| Compound | System | Method | Remark | Fermi level above the amorphous HfO2 VBM at which charge states 0 and -1 have equal formation energy [eV] | CTL (0/-1) depth below the a-HfO2 CBM [eV] | Fermi level above the amorphous SiO2 VBM at which charge states 0 and -1 have equal formation energy [eV] | CTL (0/-1) depth below the a-SiO2 CBM [eV] |
|---|---|---|---|---|---|---|---|
| O_i near the a-HfO2/a-SiO2 interface | d = 3.4 Å from interface 2 into a-HfO2, bonding: 2 O (q = +2), 4 Hf (q = -2) | hybrid DFT (HSE06) | one site in one model; a metastable level; this method missed its lab check | 2.67 | 2.88 | 3.20 | 4.28 |